DFT results

- Mg2Pd5Al (100) (Pbam, #55), film thickness 10.8 Å: HISS (remark: doubtful: it includes the strain energy of another functional's geometry) specific surface energy 1.52 J/m^2
- Sc4RhPd3 (P4/mmm), (110) surface, 9.1 Å film: PET-MAD-S 1.6 (machine-learned potential) specific surface energy 1.38 J/m^2